First-principles data

DFT-PBEsol run on α-cristobalite SiO2(101) with 4.9 single silanols per nm², band of the O-H stretch of OH bonded to Si (one mode per cell) at the reacting site after the step Hf-O-H* + TiCl4 → Hf-O-TiCl3* + HCl (earlier: HfCl4 binds at O-H and loses Cl as HCl, then H2O replaces the grafted group's Cl with OH, releasing HCl (three times)), 1.6 nm² cell (remark: not checked against measurements; the product may have lower forms; rough, from few k-points) finished: absolute IR intensity A per cell (E ∥ surface, both directions summed) = 300 km/mol
rev-vdW-DF2 run on hydroxylated m-HfO2(-111) with 2.3 terminal and 2.3 bridging OH groups per nm², band of the antisymmetric Hf-O stretch of O bonded to three Hf and W (mixed with the Hf-F stretch of F bonded to Hf and W; one mode per cell) at the reacting site after the step O-H* + WF6 → O-WF5* + HF, cell area 1.3 nm² (remark: not checked against measurements; other bonds also changed, which the equation doesn't show; the product may have lower forms) finished: absolute IR intensity A per cell (E-field perpendicular to the surface) = 1.6 km/mol
r2SCAN+rVV10 run on amorphous InGaZnO4 surface model (OH coverage = 6.9 nm⁻²), band of the O-H stretch of weakly hydrogen-bonded OH bonded to two Zn (one mode per cell) at the reacting site after the step O-H* + HfCl4 → O-HfCl3* + HCl, cell area 1.2 nm² (remark: not checked against measurements; one small patch, and a learned potential made the glass; the product may have lower forms) finished: absolute IR intensity A per cell (E-field perpendicular to the surface) = 57 km/mol
DFT-PBEsol run on Ru(0001) surface with a (2×2) overlayer of O in hcp hollows at 0.25 ML coverage, band of the antisymmetric Ti-O stretch of O bonded to three Ru and Ti (mixed with the Ru-O stretch of O bonded to three Ru and Ti; one mode per cell) at the reacting site after the step TiCl4 → TiCl3* + Cl*, cell area 1.0 nm² (remark: not checked against measurements; the product may have lower forms) finished: absolute IR intensity A per cell (E-field perpendicular to the surface) = 8.6 km/mol
DFT-PBEsol run on β-Si3N4(0001) covered with NH2 (6.0 nm⁻²) and NH (6.0 nm⁻²), band of the symmetric Hf-N stretch of NH2 bonded to Hf (one mode per cell) at the reacting site after the step N-Hf(NH2)(NEtMe)2* + NH3 → N-Hf(NH2)2(NEtMe)* + HNEtMe (earlier: Hf(NEtMe)4 binds at N-H and loses NEtMe as HNEtMe, then NH3 replaces the grafted group's NEtMe with NH2, releasing HNEtMe), cell area 1.5 nm² (remark: not checked against measurements; the product may have lower forms; less sure, as it couples to atoms that were held) finished: absolute IR intensity A per cell (E-field perpendicular to the surface) = 44 km/mol
r2SCAN+rVV10 run on otherwise H-terminated Si(110), band of the twist of SiH2 bonded to Cl and Si (one mode per cell) at the reacting site after the step SiH2Cl2(g) → SiH2Cl* + Cl* (at two bonded surface atoms (bare Si and bare Si)), cell area 1.3 nm² (remark: not checked against measurements; the product may have lower forms) finished: absolute IR intensity A per cell (E-field perpendicular to the surface) = 1.6 km/mol
DFT-PBEsol run on 2×2 In0.5Ga0.5P(001) surface under H coverage, band of the antisymmetric C-H stretch of CH3 bonded to Zn (2 modes per cell) at the reacting site after the step Zn(CH3)2(g) + H* → ZnCH3* + CH4(g) (at a surface P atom; with one H on each dimer), cell area 1.3 nm² (remark: not checked against measurements; the product may have lower forms) finished: absolute IR intensity A per cell (E-field perpendicular to the surface) = 0.6 km/mol
r2SCAN+rVV10 run on bare Mo(110), band of the W-F stretch of F bonded to W (one mode per cell) at the reacting site before the step WF4* → WF3* + F* (earlier: WF6 dissociates at its bond to F, then the fragment gives F to the face), 1.1 nm² cell (remark: not checked against measurements) finished: absolute IR intensity A per cell (E-field perpendicular to the surface) = 38 km/mol
r2SCAN+rVV10 run on W(110) with no preadsorbed species, band of the bend of CH bonded to two C and W (mixed with the C-C stretch of CH bonded to two C and W; the 4th highest in wavenumber of 7 such; 2 modes per cell) at the reacting site after the step aniline → NHPh* + H* (aniline dissociates at a bond to H), cell area 1.1 nm² (remark: not checked against measurements; the product may have lower forms) finished: absolute IR intensity A per cell (E-field perpendicular to the surface) = 0.5 km/mol
rev-vdW-DF2 run on bare Ir(111), band of the bend of CH bonded to two C and Pt (mixed with the C-C stretch of CH bonded to two C and Pt; the 2nd highest in wavenumber of 4 such; one mode per cell) at the reacting site after the step Pt(MeCp)Me3 → C9H15Pt* + H* (Pt(MeCp)Me3 dissociates at a C-H bond of the ring's methyl), 1.0 nm² cell (remark: not checked against measurements; the product may have lower forms) finished: absolute IR intensity A per cell (E-field perpendicular to the surface) = 0.2 km/mol
DFT-PBEsol run on hydroxylated monoclinic ZrO2(-111), with 4.5 bridging OH per nm², band of the symmetric Mo-O stretch of O bonded to Mo and Zr (one mode per cell) at the reacting site after the step O-H* + MoO2Cl2 → O-MoO2Cl* + HCl, 1.3 nm² cell (remark: not checked against measurements; the product may have lower forms; rough, from few k-points) finished: absolute IR intensity A per cell (E ∥ surface, both directions summed) = 180 km/mol
r2SCAN+rVV10 run on AlN(0001) with 0.75 ML OH and 0.25 ML H2O on the top-layer Al atoms, band of the O-H stretch of OH bonded to Al (one mode per cell), cell area 1.0 nm² (remark: not checked against measurements; the slab has an unscreened polarization field; noisy force constants) finished: absolute IR intensity A per cell (E-field perpendicular to the surface) = 9.4 km/mol
DFT-PBEsol run on hydroxylated α-Al2O3(1-102) surface with 4.1 terminal and 4.1 bridging OH groups per nm², band of the rock of CH3 bonded to Si (mixed with the antisymmetric Si-C stretch of CH3 bonded to Si; the 2nd highest in wavenumber of 3 such; 2 modes per cell) at the reacting site after the step O-H* + SiMe3(NMe2) → O-SiMe3* + HNMe2, cell area 1.2 nm² (remark: not checked against measurements; the product may have lower forms) finished: absolute IR intensity A per cell (E-field perpendicular to the surface) = 2.8 km/mol
DFT-PBEsol run on bare GaN(10-10), band of the antisymmetric Ga-N stretch of N bonded to three Ga and Hf (mixed with the symmetric Hf-N stretch of N bonded to three Ga and Hf; the highest in wavenumber of 3 such; one mode per cell) at the reacting site after the step Hf(NMe2)4 → Hf(NMe2)3* + NMe2*, 1.0 nm² cell (remark: not checked against measurements; the product may have lower forms) finished: absolute IR intensity A per cell (E-field perpendicular to the surface) = 31 km/mol